Simulation summary

According to DFT (PBEsol), the band of the symmetric C-H stretch of CH3 bonded to N (one mode per cell) at the reacting site after the step O-HfCl3* + MeNH2 → O-HfCl2(NHMe)* + HCl (earlier: HfCl4 binds at O-H and loses Cl as HCl) on OH-terminated α-cristobalite SiO2(101) with 4.9 single Si-OH groups per nm² (1.6 nm² surface cell) (remark: another conformer than in r2SCAN+rVV10; the product may have lower forms) has an average length of the bonds undergoing the stretching vibration of 1.104 Å.

According to DFT (PBEsol), the band of the O-H stretch of OH bonded to Ga and In (one mode per cell) at the reacting site before the step O-H* + ZnEt2 → O-ZnEt* + C2H6 on amorphous InGaZnO4 with 6.9 OH per nm² (1.2 nm² cell) (remark: one small patch, and a learned potential made the glass) has an average length of the bonds undergoing the stretching vibration of 0.973 Å.

According to rev-vdW-DF2, the band of the Si-N stretch of NH2 bonded to Si (mixed with the motion of the slab's own bonds; 6 modes per cell) at the reacting site after the step N-H* + MoF6 → N-MoF5* + HF on β-Si3N4(0001) with NH2 and NH coverages of 6.0 and 6.0 nm⁻² (1.5 nm² surface cell) (remark: other bonds also changed, which the equation doesn't show; the product may have lower forms) has an average length of the bonds undergoing the stretching vibration of 1.726 Å.